DFT results

Fe-langasite Ba3Fe3NbSi2O14 | r2SCAN+U | formation energy from the elements -2.8 eV atom⁻¹
Mg2 P2 Se6 (P-31c) | HSE06+D3 | formation energy from the elements -0.7 eV atom⁻¹